free-standing (11-20)-cut membrane of corundum-structured Al2O3 (R-3c) comprising 6 cationic layers, 2 adsorbed HF per face per 36 Å² surface unit cell, indices based on a 4.8 × 4.8 × 13.0 Å unit cell by one-shot HSE06 on r²SCAN+rVV10 orbitals and geometries (remark: not checked against measurements; sensitive to the arrangement of H; the k-mesh can miss a band edge) => EA (bulk band edge, mean of both faces) 0.74 eV
isolated MgO(100) slab of 12 cation planes built from the B1 (Fm-3m) phase, uncovered surfaces by r²SCAN+rVV10 (remark: not checked against measurements; the k-mesh can miss a band edge) => EA (bulk band edge, mean of both faces) -0.30 eV
M-phase (P21/c) HfO2 (011) film with 8 layers of metal ions and vacuum on both sides, biaxially strained by -1.5%, no adsorbates by r²SCAN+rVV10 (remark: not checked against measurements; the k-mesh can miss a band edge) => EA (bulk band edge, mean of both faces) 2.56 eV
freestanding anatase (I41/amd) TiO2 (112) slab with 6 cation layers, biaxially strained by +2%, no adsorbates by one-shot HSE06 on r²SCAN+rVV10 orbitals and geometries (remark: not checked against measurements; one-shot gaps come out too wide in this compound; the k-mesh can miss a band edge) => mean of the top- and bottom-surface EAs 4.61 eV, calculated VBM–CBM gap (counting any surface states) 4.22 eV
a free-standing (101) film of 8 cation layers cut from polar orthorhombic (Pca21) Hf0.5Zr0.5O2, polar axis c, Hf and Zr in alternate planes, 1×2 cell, with 3 × (F⁻ added on the positive face and O replaced by F on the negative face) per 74 Å² cell by r²SCAN+rVV10 (remark: not checked against measurements; the k-mesh can miss a band edge) => bulk-referenced electron affinity (positive polarization face) 3.10 eV, electron affinity (EA) based on the bulk conduction band edge, on the face with negative polarisation charge 2.78 eV
a free-standing (010) film of 6 cation layers cut from monoclinic (P21/c) ZrO2, in-plane lattice relaxed, with areas as cut, bare by one-shot HSE06 on r²SCAN+rVV10 orbitals and geometries (remark: not checked against measurements; the k-mesh can miss a band edge) => EA (bulk band edge, mean of both faces) 3.48 eV
isolated ZnO(110) slab of 10 cation planes built from the B1 (Fm-3m) phase, uncovered surfaces by one-shot HSE06 on r²SCAN+rVV10 orbitals and geometries (remark: not checked against measurements; the k-mesh can miss a band edge) => EA (bulk band edge, mean of both faces) 3.84 eV